First-principles data

[PET-OMat-S (machine-learned potential)] WS₃ (P6/mmm, no. 191): formation energy = -0.05 eV/atom
[LDA] ZrV₂N₃ (I4/mmm, no. 139) (remark: doubtful: it includes the strain energy of another functional's geometry): formation energy = -1.78 eV/atom
[GGA-PBEsol] SrFCl (P6₃/mmc, no. 194): formation energy = -3.25 eV/atom
[LAK] YNbO₄ (Pmn2₁, no. 31) (remark: doubtful: it includes the strain energy of another functional's geometry): formation energy = -3.21 eV/atom